- LaP$_{3}$Si (P2$_{1}$/c), for T = 600 K: r²SCAN a-axis lattice thermal conductivity of a single 100 nm grain 1.8 W/(m K), phonon thermal conductivity in the b direction inside one 100 nm grain 1.1 W/(m K), c-axis lattice thermal conductivity of a single 100 nm grain 1.6 W/(m K)
- CaMn$_{3}$O$_{13}$P$_{3}$ (P2$_{1}$/m), for T = 600 K: r²SCAN+U a-axis lattice thermal conductivity of a single 100 nm grain 0.95 W/(m K), phonon thermal conductivity in the b direction inside one 100 nm grain 2.2 W/(m K), c-axis lattice thermal conductivity of a single 100 nm grain 1.3 W/(m K)
- Ba$_{6}$O$_{18}$PtTi$_{5}$ (P3m1), for T = 600 K: r²SCAN a-axis lattice thermal conductivity of a single 100 nm grain 1.6 W/(m K), phonon thermal conductivity in the b direction inside one 100 nm grain 1.6 W/(m K), c-axis lattice thermal conductivity of a single 100 nm grain 1.5 W/(m K)
- layered Li$_{2}$MnO$_{3}$ (C2/m), for T = 600 K: r²SCAN+U a-axis lattice thermal conductivity of a single 100 nm grain 4.8 W/(m K), phonon thermal conductivity in the b direction inside one 100 nm grain 4.6 W/(m K), c-axis lattice thermal conductivity of a single 100 nm grain 3.1 W/(m K)
- CsUO3Cl (P21/m), at 300 K: r²SCAN a-axis lattice thermal conductivity of a single 100 nm grain 0.52 W/(m K), phonon thermal conductivity in the b direction inside one 100 nm grain 1.9 W/(m K), c-axis lattice thermal conductivity of a single 100 nm grain 0.33 W/(m K)
- CuGeInS$_{4}$ (I-4), for T = 300 K: r²SCAN a-axis lattice thermal conductivity of a single 100 nm grain 3.0 W/(m K), phonon thermal conductivity in the b direction inside one 100 nm grain 3.0 W/(m K), c-axis lattice thermal conductivity of a single 100 nm grain 4.7 W/(m K)
- Ca$_{4}$P$_{4}$Si (P4$_{2}$/nmc), for T = 600 K: r²SCAN a-axis lattice thermal conductivity of a single 100 nm grain 2.0 W/(m K), phonon thermal conductivity in the b direction inside one 100 nm grain 2.0 W/(m K), c-axis lattice thermal conductivity of a single 100 nm grain 1.6 W/(m K)
- AgInS2 (R-3m), at 300 K: r²SCAN a-axis lattice thermal conductivity of a single 100 nm grain 2.8 W/(m K), phonon thermal conductivity in the b direction inside one 100 nm grain 2.8 W/(m K), c-axis lattice thermal conductivity of a single 100 nm grain 3.7 W/(m K)
- GdKNaNbO$_{5}$ (P4/nmm), for T = 300 K: r²SCAN a-axis lattice thermal conductivity of a single 100 nm grain 2.2 W/(m K), phonon thermal conductivity in the b direction inside one 100 nm grain 2.2 W/(m K), c-axis lattice thermal conductivity of a single 100 nm grain 1.4 W/(m K)
- As$_{4}$Cd$_{2}$Sn (Pnma), for T = 600 K: r²SCAN+rVV10 a-axis lattice thermal conductivity of a single 100 nm grain 0.65 W/(m K), phonon thermal conductivity in the b direction inside one 100 nm grain 1.1 W/(m K), c-axis lattice thermal conductivity of a single 100 nm grain 0.83 W/(m K)
- Ca$_{3}$Mn$_{2}$O$_{14}$Si$_{4}$ (C2/c), for T = 600 K: r²SCAN+U a-axis lattice thermal conductivity of a single 100 nm grain 1.5 W/(m K), phonon thermal conductivity in the b direction inside one 100 nm grain 1.6 W/(m K), c-axis lattice thermal conductivity of a single 100 nm grain 1.2 W/(m K)
- SrAg2SnSe2S2 (C2), at 300 K: r²SCAN+rVV10 a-axis lattice thermal conductivity of a single 100 nm grain 0.46 W/(m K), phonon thermal conductivity in the b direction inside one 100 nm grain 0.43 W/(m K), c-axis lattice thermal conductivity of a single 100 nm grain 0.62 W/(m K)